DFT results

With r²SCAN, we obtain for an O atom (bonded to 1 In and 3 Zn at 1.92 to 2.14 Å) in amorphous mixed oxide of indium, gallium and zinc in the atomic proportions 3:1:1 (defect-free, quenched sample 1) (remark: such values missed their lab check; a learned potential made the glass) a quadrupole coupling C_Q of ¹⁷O of 0.93 MHz and a field-gradient asymmetry η of 0.81.
With LAK on r²SCAN geometries, we obtain for an O atom (bonded to 1 In, 2 Ga and 1 Zn; 3.81 Å from the defect) at interstitial H (charge -1; as a hydroxyl; nearest metals Zn at 2.4 Å, Ga at 2.5 Å, In at 2.6 Å, In at 2.7 Å and Zn at 3.0 Å) in amorphous InGaZnO₄ cooled from the melt at 3 K/ps (remark: such values missed their lab check; a learned potential made the glass; it may ionize in a larger cell; metals trap two of the electrons, and in HSE06 such forms are almost never as stable as charge +1; includes a lasting rearrangement of the glass) a quadrupole coupling C_Q of ¹⁷O of 2.99 MHz.